With hybrid DFT (HSE06), we obtain for an O vacancy (charge +1; the missing O was bonded to 2 In and 1 Ga; nearest metals In at 1.1 Å, In at 2.4 Å, Ga at 2.9 Å, Ga at 3.3 Å and Zn at 3.7 Å) in melt-quenched amorphous InGaZnO₄ (quench rate 270 K/ps) (remark: not checked against measurements; a learned potential made the glass; the structure isn't a minimum in HSE06) an energy relative to the average of the two neighboring charge states (positive if this form is never stable) of 0.53 eV.